{"compound": "ordered Ga0.5Al0.5P", "space_group": "P3m1", "method": "PBE", "elastic-constant Debye temperature T_D [K]": 469.9}